Computed values

| Formula | Symmetry | Case | Method | Calculated band gap [eV] |
|---|---|---|---|---|
| NbMoN2 | R-3m | 6 GPa | r²SCAN+rVV10 | 0.0 |
| CdZn6Se7 | R3m | (0001) in-plane biaxial strain of -0.75% | r2SCAN | 1.4 |
| Li2Au2SeS | C2/m | - | r2SCAN | 1.2 |
| Al7P4Sb3 | R3m | - | HSE06 | 0.9 |